Calculated properties

Q: What does HSE06 on r2SCAN+rVV10 geometries give for a free-standing (101) film of 8 cation layers cut from polar orthorhombic (Pca21) ZrO2 (polar axis c, with 1 × (O added as a peroxide) on each face per 37 Å² cell) (remark: not checked against measurements; includes the effect of the field from its faces' net charge; it may have no barrier to the lower form; only metastable)?
A: The slab energy in excess of the bulk crystal and free O2 at 0 K, divided by the total area of both surfaces is 1.811 J/m^2 and the E_rel w.r.t. monoclinic P21/c bulk and O2(g) at 0 K is 586.6 meV per cation.

Task: estimate the r2SCAN+rVV10 result for a free-standing (101) film of 8 cation layers cut from polar orthorhombic (Pca21) Hf0.5Zr0.5O2 (polar axis c, Hf and Zr in alternate planes, with 1 NH3 taken up on each face per 37 Å² cell) (remark: not checked against measurements; includes the effect of the field from its faces' net charge; it may have no barrier to the lower form; only metastable).
Answer: slab energy in excess of the bulk crystal and free NH3 at 0 K, divided by the total area of both surfaces 1.444 J/m^2, E_rel w.r.t. monoclinic P21/c bulk and NH3(g) at 0 K 453.3 meV per cation and energy relative to the most stable structure found for this film 25 meV per cation

Task: estimate the r2SCAN+rVV10 result for a free-standing wurtzite (P6_3mc) GaN(0001) slab with 6 cation layers (2×2 cell, with 4 × (NH2⁻ added on the positive face and H⁺ added on the negative face) per 35 Å² cell) (remark: not checked against measurements; unsure, as the film's gap is nearly or fully closed in r2SCAN+rVV10; includes the effect of the field from its faces' net charge).
Answer: slab energy in excess of the bulk crystal and free NH3 at 0 K, divided by the total area of both surfaces 0.678 J/m^2, formation energy from bulk wurtzite (P63mc) and free NH3 molecules at 0 K 123.9 meV per cation and E(products) − E(reactants) per pair of charges put on the faces when the bare slab takes up NH3 -3.101 eV

Task: estimate the r2SCAN+rVV10 result for a c-HfO2 (100) slab in vacuum (Fm-3m, 6 cation layers) (with 1 H2O taken up on each face per 25 Å² cell) (remark: not checked against measurements; the film left that phase as it relaxed, and what it became depends on the search).
Answer: slab energy in excess of the bulk crystal and free H2O at 0 K, divided by the total area of both surfaces 0.039 J/m^2 and E_rel w.r.t. monoclinic P21/c bulk and H2O(g) at 0 K 213.5 meV per cation

Task: estimate the r2SCAN+rVV10 result for a free-standing 4-cation-layer film of hexagonal P-3m1 La2O3 with (0001) faces (indexed on a 3.9 × 3.9 × 6.1 Å cell, 2×2 cell, with 3 HF taken up on each face per 53 Å² cell) (remark: not checked against measurements; the film left that phase as it relaxed, and what it became depends on the search; the phase may yet survive in DFT).
Answer: slab energy in excess of the bulk crystal and free HF at 0 K, divided by the total area of both surfaces -1.117 J/m^2, energy relative to bulk hexagonal (P-3m1) phase and free HF at 0 K -465.5 meV per cation and adsorption energy per HF relative to the bare film (negative if favorable) -2.323 eV